{"formula": "Nb2Al3Pt3", "sg": "Pmmn, No. 59", "case": "m/n superlattice, m = 2, n = 2", "xc": "PET-MAD-S 1.6 (machine-learned potential)", "bulk modulus K [GPa]": 167}
{"formula": "MoWN4", "sg": "P-6m2, No. 187", "case": "m/n superlattice, m = 1, n = 1", "xc": "PET-OMAD-S (machine-learned potential)", "bulk modulus K [GPa]": 341}
{"formula": "Cu3Ni3C2", "sg": "R-3, No. 148", "case": "m/n superlattice, m = 2, n = 2", "xc": "PET-OMat-S (machine-learned potential)", "bulk modulus K [GPa]": 146}
{"formula": "NbSeS", "sg": "R3m, No. 160", "case": "m/n superlattice, m = 2, n = 2", "xc": "rVV10", "bulk modulus K [GPa]": 49}
{"formula": "Sc2Zr3Ti3P4", "sg": "Pmn21, No. 31", "case": "m/n superlattice, m = 2, n = 2", "xc": "PET-OMAD-S (machine-learned potential)", "bulk modulus K [GPa]": 129}
{"formula": "TaAsP", "sg": "Cm, No. 8", "xc": "PET-OMAD-S (machine-learned potential)", "bulk modulus K [GPa]": 147}
{"formula": "Al2AsP", "sg": "P-6m2, No. 187", "case": "m/n superlattice, m = 3, n = 3", "xc": "GFN1-xTB (tight binding)", "bulk modulus K [GPa]": 84}
{"formula": "CsBiTe2", "sg": "R3m", "xc": "PET-OMat-S (machine-learned potential)", "bulk modulus K [GPa]": 24}
{"formula": "SrMgCoGa2", "sg": "P4/mmm, No. 123", "xc": "r2SCAN", "remark": "doubtful", "bulk modulus K [GPa]": 63}
{"formula": "ZrTaCo", "sg": "Fmmm, No. 69", "xc": "MACE-MPA-0 (machine-learned potential)", "bulk modulus K [GPa]": 179}
{"formula": "Sr2Ag4ZnGe3", "sg": "P-4m2", "xc": "PET-OMAD-S (machine-learned potential)", "bulk modulus K [GPa]": 66}
{"formula": "Ba2CaMgPb2", "sg": "Pmc21, No. 26", "case": "m/n superlattice, m = 1, n = 1", "xc": "PET-OMAD-S (machine-learned potential)", "bulk modulus K [GPa]": 25}
{"formula": "HfZrRu2N4", "sg": "P2/m, No. 10", "xc": "PET-MAD-S 1.6 (machine-learned potential)", "bulk modulus K [GPa]": 283}
{"formula": "Hg2SeS", "sg": "P-4m2", "case": "2 + 2 superlattice", "xc": "Stillinger-Weber (force field)", "bulk modulus K [GPa]": 59}
{"formula": "Mn5Fe", "sg": "Cmmm, No. 65", "xc": "MEAM (force field)", "bulk modulus K [GPa]": 141}
{"formula": "Rh2CoPt3", "sg": "Cmmm, No. 65", "xc": "SevenNet-l3i5 (machine-learned potential)", "bulk modulus K [GPa]": 252}
{"formula": "Cr2Co2SiGe", "sg": "P-3m1, No. 164", "case": "m/n superlattice, m = 2, n = 2", "xc": "PET-OMat-S (machine-learned potential)", "bulk modulus K [GPa]": 170}
{"formula": "ScAlO3", "sg": "Pm-3m, No. 221", "xc": "PBEsol", "bulk modulus K [GPa]": 217, "experiment": "ScAlO3 (orthorhombic perovskite, Pnma): bulk modulus 218 GPa (298 K)"}
{"formula": "TiNbC", "sg": "P3m1", "case": "1 + 1 superlattice", "xc": "MACE-MPA-0 (machine-learned potential)", "bulk modulus K [GPa]": 179}
{"formula": "CoCuAuNi2", "sg": "Pmn21, No. 31", "case": "m/n superlattice, m = 2, n = 2", "xc": "MACE-MPA-0 (machine-learned potential)", "bulk modulus K [GPa]": 159}
{"formula": "Sr2LiCuP2", "sg": "Pmm2", "case": "1 + 1 superlattice", "xc": "HSE06", "bulk modulus K [GPa]": 55}
{"formula": "AlGaN2", "sg": "P3m1", "case": "1 + 1 superlattice", "xc": "r2SCAN", "bulk modulus K [GPa]": 205}
{"formula": "Cd2SiGeN4", "sg": "I-4", "case": "1 + 1 superlattice", "xc": "PET-OMAD-S (machine-learned potential)", "bulk modulus K [GPa]": 167}
{"formula": "In2AsP", "sg": "P4/mmm", "case": "1 + 1 superlattice", "xc": "r2SCAN", "bulk modulus K [GPa]": 77}
{"formula": "MgZrNi4", "sg": "F-43m, No. 216", "xc": "rVV10", "bulk modulus K [GPa]": 151}
{"formula": "AgGaSe2", "sg": "P-4m2, No. 115", "xc": "r2SCAN", "bulk modulus K [GPa]": 58, "experiment": "AgGaSe2 (chalcopyrite, I-42d): bulk modulus 59.8 GPa"}
{"formula": "HfSb2", "sg": "P4/nmm", "xc": "vdW-DF", "bulk modulus K [GPa]": 77}
{"formula": "MgAsP", "sg": "I212121, No. 24", "case": "m/n superlattice, m = 1, n = 1", "xc": "PBEsol", "bulk modulus K [GPa]": 42}
{"formula": "Rb2MnBr2Cl2", "sg": "Cmm2", "case": "2 + 2 superlattice", "xc": "PET-OMat-S (machine-learned potential)", "remark": "not the ground state", "bulk modulus K [GPa]": 16}
{"formula": "Pd2AgZn", "sg": "P4/mmm, No. 123", "xc": "MACE-MPA-0 (machine-learned potential)", "bulk modulus K [GPa]": 120}
{"formula": "Cs5KSbAs", "sg": "P3m1, No. 156", "case": "m/n superlattice, m = 2, n = 2", "xc": "PET-OMat-S (machine-learned potential)", "bulk modulus K [GPa]": 9}
{"formula": "Pb2CdSe3", "sg": "Immm", "xc": "PET-OMAD-S (machine-learned potential)", "bulk modulus K [GPa]": 53}